Q: What does r2SCAN+rVV10 give for the etch step (*Si)2(*SiCl)SiCl + Cl(g) → (*Si)2SiCl2 + *SiCl• (Cl• breaking the Si-Si dimer bond; biaxially strained by -2%) on silicon (100)-(2×1) with a single chlorine on each dimer atom (1.14 nm² surface cell)?
A: The length of the new Si-Cl bond in the product is 2.07 Å.